{"compound": "porous methylated silica glass (SiCOH) containing two CH3 groups per three Si (modeled by Si27C18O45H54)", "system": "reaction Si-CH3 + H2O → Si-OH + CH4 of one molecule with one Si-CH3 bond, reactant complex at a single typical site: bond length 1.84 Å, Si under attack with 3 O and 1 C neighbors, departing C with 3 H and 1 Si neighbors at 111°, 111° and 112° to the bond", "method": "r2SCAN+rVV10", "remark": "the glass is a bond-switching model", "Si–C distance (attacked atom to leaving atom) [Å]": 1.84, "distance from the molecule-derived O to the attacked Si site [Å]": 3.63, "separation of the migrating hydrogen from the molecule-derived oxygen [Å]": 0.97, "distance d(C–H) between the leaving and transferred atoms [Å]": 4.85}
{"compound": "hydrogenated amorphous silicon carbonitride (a-SiCN:H, 39 at.% H, Si36N22C28H54 cell)", "system": "reaction Si-C + CH3OH → Si-OCH3 + H-C of one molecule with one Si-C bond, reactant complex at a single typical site: bond length 1.9 Å, Si under attack with 1 N and 3 C neighbors, departing C with 1 H and 3 Si neighbors at 104°, 110° and 121° to the bond", "method": "r2SCAN+rVV10", "remark": "the glass is a bond-switching model", "Si–C distance (attacked atom to leaving atom) [Å]": 1.89, "distance from the molecule-derived O to the attacked Si site [Å]": 4.85, "separation of the migrating hydrogen from the molecule-derived oxygen [Å]": 0.97, "distance d(C–H) between the leaving and transferred atoms [Å]": 3.72}